DFT results

Crystal & System & Functional & Remark & Result \\
\hline
amorphous In$_2$O$_3$ (a-In$_2$O$_3$) & In atom (bonded to 5 O; 3.99 Å from the defect) at interstitial H (charge +1; as a hydroxyl; nearest metals In at 2.7 Å, In at 2.7 Å, In at 2.7 Å, In at 2.8 Å and In at 2.9 Å) & LAK on r2SCAN geometries & such values missed their lab check, which had only other elements; a learned potential made the glass & quadrupole coupling C_Q of ¹¹⁵In -72 MHz \\
amorphous InGaZnO4 of low density (5.53 g/cm³) & In atom (neighbours O at 2.03, 2.15, 2.15 and 2.31 Å; H at 1.81 Å; nearest metal Zn at 3.16 Å; 1.81 Å from the defect) at an O vacancy holding two H (charge 0; as two H on metals; the missing O was bonded to 2 In and 2 Zn; nearest metals In at 2.0 Å, Zn at 2.2 Å, In at 2.3 Å, Zn at 2.5 Å and Zn at 3.5 Å) & r2SCAN meta-GGA & such values missed their lab check, which had only other elements; a learned potential made the glass & quadrupole coupling C_Q of ¹¹⁵In -236 MHz; field-gradient asymmetry η 0.67 \\
amorphous In-Zn-O with In:Zn = 1:1 & In atom (bonded to 6 O; 2.89 Å from the defect) at interstitial H (charge -1; as a hydroxyl; nearest metals In at 2.6 Å, In at 2.6 Å, Zn at 2.7 Å, In at 2.7 Å and In at 2.9 Å) & HSE06 on r2SCAN geometries & such values missed their lab check, which had only other elements; a learned potential made the glass; it may ionize in a larger cell; metals trap two of the electrons, and in HSE06 such forms are almost never as stable as charge +1; the sign means little, as η is near 1 & quadrupole coupling C_Q of ¹¹⁵In 145 MHz \\
amorphous mixed oxide of indium, gallium and zinc in the atomic proportions 2:1:1 & In atom (bonded to 6 O at 2.13 to 2.47 Å), non-defective cell, melt-quench realization 7 & HSE06 on r2SCAN geometries & such values missed their lab check, which had only other elements; a learned potential made the glass & quadrupole coupling C_Q of ¹¹⁵In -187 MHz \\
amorphous mixed oxide of indium, gallium and zinc in the atomic proportions 4:2:3 & In atom (bonded to 5 O at 2.09 to 2.56 Å), non-defective cell, melt-quench realization 2 & HSE06 on r2SCAN geometries & such values missed their lab check, which had only other elements; a learned potential made the glass; the sign means little, as η is near 1 & quadrupole coupling C_Q of ¹¹⁵In 164 MHz \\
amorphous In-Ga-Zn oxide (In:Ga:Zn = 1:1:4) & In atom (bonded to 5 O; 3.58 Å from the defect) at an O vacancy holding two H (charge 0; as two H on metals; the missing O was bonded to 1 Ga and 2 Zn; nearest metals Zn at 1.8 Å, Zn at 1.9 Å, Ga at 2.4 Å, Zn at 3.3 Å and Ga at 3.3 Å) & HSE06 on r2SCAN geometries & such values missed their lab check, which had only other elements; a learned potential made the glass & quadrupole coupling C_Q of ¹¹⁵In -245 MHz \\
amorphous In-Ga-Zn oxide (In:Ga:Zn = 3:1:1) & In atom (bonded to 5 O; 3.92 Å from the defect) at interstitial H (charge -1; as H on metal; nearest metals Zn at 1.7 Å, In at 1.9 Å, Zn at 2.5 Å, Ga at 3.0 Å and In at 3.1 Å) & r2SCAN meta-GGA & such values missed their lab check, which had only other elements; a learned potential made the glass; usually not the lowest form at this charge & quadrupole coupling C_Q of ¹¹⁵In -376 MHz; field-gradient asymmetry η 0.59 \\
amorphous mixed oxide of indium, gallium and zinc in the atomic proportions 1:2:1 & In atom (with a share of the trapped electrons; neighbours O at 2.16, 2.23, 2.32 and 2.35 Å; nearest metal Ga at 2.79 Å; 4.42 Å from the defect) at interstitial H (charge -1; as a hydroxyl; nearest metals Zn at 2.5 Å, Zn at 2.5 Å, Zn at 2.5 Å, Ga at 3.2 Å and Ga at 3.2 Å) & r2SCAN meta-GGA & such values missed their lab check, which had only other elements; a learned potential made the glass; metals trap two of the electrons, and in HSE06 such forms are almost never as stable as charge +1; includes a lasting rearrangement of the glass & quadrupole coupling C_Q of ¹¹⁵In -263 MHz; field-gradient asymmetry η 0.83 \\
amorphous In-Ga oxide (In:Ga = 3:1) & In atom (bonded to 5 O; 3.50 Å from the defect) at interstitial H (charge -1; as H on metal; nearest metals In at 1.7 Å, Ga at 2.3 Å, In at 3.0 Å, Ga at 3.2 Å and Ga at 3.2 Å) & HSE06 on r2SCAN geometries & such values missed their lab check, which had only other elements; a learned potential made the glass; the structure isn't a minimum in HSE06; usually not the lowest form at this charge; includes a lasting rearrangement of the glass & quadrupole coupling C_Q of ¹¹⁵In -184 MHz \\
amorphous mixed oxide of indium, gallium and zinc in the atomic proportions 4:1:1 & In atom (bonded to 5 O; 3.95 Å from the defect) at an O vacancy holding one H (charge +1; as H on metal; the missing O was bonded to 2 In and 1 Ga; nearest metals In at 2.0 Å, In at 2.2 Å, Ga at 2.9 Å, In at 3.3 Å and In at 3.9 Å) & LAK on r2SCAN geometries & such values missed their lab check, which had only other elements; a learned potential made the glass; includes a lasting rearrangement of the glass & quadrupole coupling C_Q of ¹¹⁵In -193 MHz \\
amorphous mixed oxide of indium, gallium and zinc in the atomic proportions 2:2:1 & In atom (bonded to 5 O at 2.08 to 2.17 Å), non-defective cell, melt-quench realization 6 & r2SCAN meta-GGA & such values missed their lab check, which had only other elements; a learned potential made the glass & quadrupole coupling C_Q of ¹¹⁵In 178 MHz; field-gradient asymmetry η 0.48 \\
amorphous mixed oxide of indium, gallium and zinc in the atomic proportions 2:1:2 & In atom (neighbours O at 2.10, 2.12, 2.13, 2.14 and 2.18 Å; nearest metal Zn at 2.97 Å; 2.17 Å from the defect) at an O vacancy (charge +2; the missing O was bonded to 3 In; nearest metals In at 2.2 Å, In at 2.9 Å, In at 3.0 Å, Zn at 3.1 Å and Ga at 3.6 Å) & HSE06 on r2SCAN geometries & such values missed their lab check, which had only other elements; a learned potential made the glass & quadrupole coupling C_Q of ¹¹⁵In 235 MHz; field-gradient asymmetry η 0.23 \\